Computed values

* In-Zn-O in the amorphous phase (In:Zn at. ratio 1:2), O atom (bonded to 1 In and 3 Zn; 3.70 Å from the defect) at interstitial H (charge +1; as a hydroxyl; nearest metals Zn at 2.4 Å, Zn at 2.6 Å, Zn at 2.6 Å, In at 2.7 Å and In at 2.8 Å): r²SCAN (remark: not checked against measurements; a learned potential made the glass; without the cell's charged background, about 0.2 eV higher per unit of positive charge; with the core hole its sign may differ) initial-state O 1s binding-energy shift (relative to its element's mean in the defect-free film) 0.54 eV, initial-state O 1s binding-energy shift (relative to the same atom without the defect) 0.00 eV
* low-density a-InGaZnO4 model with ρ = 5.24 g·cm⁻³, O atom (bonded to 1 In, 1 Ga and 1 Zn; 3.10 Å from the defect) at interstitial H (charge +1; as a hydroxyl; nearest metals In at 2.6 Å, In at 2.7 Å, In at 2.7 Å, Zn at 2.7 Å and Zn at 3.6 Å): r²SCAN (remark: not checked against measurements; a learned potential made the glass; without the cell's charged background, about 0.2 eV higher per unit of positive charge; with the core hole its sign may differ) initial-state O 1s binding-energy shift (relative to its element's mean in the defect-free film) 0.61 eV, initial-state O 1s binding-energy shift (relative to the same atom without the defect) 0.16 eV
* amorphous In-Ga-Zn-O (In:Ga:Zn = 1:1:4), O atom (bonded to 2 Ga and 2 Zn; 3.17 Å from the defect) at an O vacancy (charge 0; the missing O was bonded to 1 In, 1 Ga and 2 Zn; nearest metals Ga at 1.6 Å, Zn at 1.7 Å, In at 2.4 Å, Zn at 2.6 Å and Zn at 3.3 Å): r²SCAN (remark: not checked against measurements; a learned potential made the glass; with the core hole its sign may differ) initial-state O 1s binding-energy shift (relative to its element's mean in the defect-free film) 1.17 eV, initial-state O 1s binding-energy shift (relative to the same atom without the defect) -0.13 eV
* amorphous In-Ga-Zn oxide (In:Ga:Zn = 3:1:2), O atom (bonded to 2 In and 2 Zn; 3.10 Å from the defect) at an O vacancy holding one H (charge +1; as H on metal; the missing O was bonded to 2 In and 2 Zn; nearest metals Zn at 1.9 Å, In at 2.1 Å, In at 2.9 Å, Zn at 3.1 Å and Ga at 3.1 Å): r²SCAN (remark: not checked against measurements; a learned potential made the glass; without the cell's charged background, about 0.2 eV higher per unit of positive charge; with the core hole its sign may differ) initial-state O 1s binding-energy shift (relative to its element's mean in the defect-free film) -0.09 eV, initial-state O 1s binding-energy shift (relative to the same atom without the defect) 0.05 eV
* amorphous In-Ga-Zn-O (In:Ga:Zn = 4:1:1), O atom (bonded to 4 In; 3.05 Å from the defect) at an O vacancy holding two H (charge 0; as two H on metals; the missing O was bonded to 3 In and 1 Zn; nearest metals In at 2.1 Å, In at 2.1 Å, In at 2.1 Å, In at 3.3 Å and In at 3.8 Å): r²SCAN (remark: not checked against measurements; a learned potential made the glass; includes a lasting rearrangement of the glass; with the core hole its sign may differ) initial-state O 1s binding-energy shift (relative to its element's mean in the defect-free film) 0.00 eV, initial-state O 1s binding-energy shift (relative to the same atom without the defect) -0.07 eV
* amorphous In-Ga-Zn-O (In:Ga:Zn = 2:1:3), O atom (bonded to 1 Ga and 3 Zn; 3.37 Å from the defect) at interstitial H (charge +1; as a hydroxyl; nearest metals Zn at 2.5 Å, Zn at 2.5 Å, In at 2.7 Å, Zn at 2.7 Å and In at 3.0 Å): r²SCAN (remark: not checked against measurements; a learned potential made the glass; without the cell's charged background, about 0.2 eV higher per unit of positive charge; with the core hole its sign may differ) initial-state O 1s binding-energy shift (relative to its element's mean in the defect-free film) 0.20 eV, initial-state O 1s binding-energy shift (relative to the same atom without the defect) 0.04 eV
* amorphous In-Ga-Zn oxide (In:Ga:Zn = 1:1:2), O atom (bonded to 1 In and 3 Zn; 2.97 Å from the defect) at an O vacancy (charge 0; the missing O was bonded to 2 In and 2 Zn; nearest metals Zn at 1.7 Å, In at 1.8 Å, In at 2.5 Å, Zn at 2.6 Å and Zn at 3.5 Å): r²SCAN (remark: not checked against measurements; a learned potential made the glass; with the core hole its sign may differ) initial-state O 1s binding-energy shift (relative to its element's mean in the defect-free film) 0.20 eV, initial-state O 1s binding-energy shift (relative to the same atom without the defect) 0.19 eV
* amorphous In-Ga-Zn-O (In:Ga:Zn = 1:3:2), O atom (bonded to 2 Ga and 1 Zn; 2.72 Å from the defect) at interstitial H (charge +1; as a hydroxyl; nearest metals Zn at 2.5 Å, In at 2.7 Å, Zn at 2.8 Å, Ga at 3.0 Å and Zn at 3.0 Å): r²SCAN (remark: not checked against measurements; a learned potential made the glass; without the cell's charged background, about 0.2 eV higher per unit of positive charge; with the core hole its sign may differ) initial-state O 1s binding-energy shift (relative to its element's mean in the defect-free film) 0.01 eV, initial-state O 1s binding-energy shift (relative to the same atom without the defect) 0.10 eV